## KBaAs [P6_3/mmc]
optPBE-vdW results
lowest zone-centre optic mode frequency (negative when imaginary): 56.45 cm-1

## Ca3Mn2O5 [Immm]
HSE06 results
V/N: 12.5 Å³ per atom

## HfZnNi [I4mm]
HSE06 results
remark: doubtful: it includes the strain energy of another functional's geometry
formation energy per atom: -0.26 eV/atom

## Ba2MgO2I2 [I4/mmm]
PBEsol results
lowest zone-centre optic mode frequency (negative when imaginary): 51.72 cm-1
orientationally averaged electronic relative permittivity ε_r,∞: 4.404
n_∞ (orientational average): 2.098
refractive index difference n_e − n_o: 0.024